Q: What does r²SCAN+D3(BJ) give for trigonal Sb4Se4BrCl3 (P3m1, trigonal) (-2.4% [1-100] uniaxial strain)?
A: The mean strain normal to the load axis is 0.944 %.

Q: What does r²SCAN give for tetragonal ordered InAs0.8Sb0.2 (I-4m2, tetragonal) (+2.4% [001] uniaxial strain)?
A: The mean strain normal to the load axis is -0.817 %.

Task: estimate the HSE06 result for SnZrCl6 (R-3) (+1.6% uniaxial strain along [0001]).
Answer: mean strain normal to the load axis -0.609 %

Task: estimate the r²SCAN result for tetragonal InZnSr4 (P4/mmm, tetragonal) (+1.2% [001] uniaxial strain).
Answer: mean strain normal to the load axis -0.324 %

Task: estimate the PBEsol result for EuAgSeF (P4/nmm) (+3% uniaxial strain along [110]).
Answer: mean strain normal to the load axis -1.010 %

Task: estimate the r²SCAN result for delta′-NbN (P6_3/mmc, hexagonal) (+0.75% [1-100] uniaxial strain).
Answer: mean strain normal to the load axis -0.178 %

Task: estimate the r²SCAN+D3(BJ) result for ε-InSe (P-6m2) (+0.5% uniaxial strain along [11-20]).
Answer: mean strain normal to the load axis -0.142 %

Q: What does r²SCAN+D3(BJ) give for cinnabar (HgS) (P3221) (+1.5% uniaxial strain along [0001])?
A: The mean strain normal to the load axis is -0.498 %.

Q: What does r²SCAN give for Ge5Si2C (P3m1) (+0.75% uniaxial strain along [11-20])?
A: The mean strain normal to the load axis is -0.153 %.

Q: What does r²SCAN give for rutile SnO2 (+2.4% [001] uniaxial strain)?
A: The mean strain normal to the load axis is -0.824 %.

Task: estimate the r²SCAN result for Ag3AuSe2 (R32) (+2% uniaxial strain along [11-20]).
Answer: mean strain normal to the load axis -0.821 %

Task: estimate the HSE06 result for chalcopyrite InAgSe2 (I-42d, tetragonal) (-1.5% [110] uniaxial strain).
Answer: mean strain normal to the load axis 0.521 %